First-principles data

Q: What does SCAN give for ZnHgSe2 (R3m) ((0001) biaxial strain, ε∥ = +2%, ε⊥ = 0) (remark: doubtful: the gap is so narrow that the bands may be crossed or inverted)?
A: The theoretical smallest direct gap is 0.034 eV.

Q: What does PBEsol give for Ru2NbZrSi2 (Pm) ((010) in-plane biaxial strain of +1%)?
A: The density of states within about 0.4 eV of the Fermi level is 0.665 states/eV per atom, the energy relative to the unstrained cell is 2.487 meV/atom and the mean in-plane stress, positive in tension is 2.443 GPa.

Task: estimate the PBE+U result for Fe2PbF8 (I422).
Answer: theoretical gap between filled and empty bands at the mesh's k-points, which can be wider than the band gap (0 if under 0.1 eV) 2.36 eV

Task: estimate the PET-MAD-S 1.6 (machine-learned potential) result for AlGaPSb (Cm).
Answer: shear modulus (Hill average) 36.93 GPa, Young's modulus (Hill average) 92.87 GPa, Poisson's ratio (Hill average) 0.257, Vickers hardness (empirical estimate) 5.576 GPa, longitudinal speed of sound in a polycrystal 5.171 km/s and transverse speed of sound in a polycrystal 2.955 km/s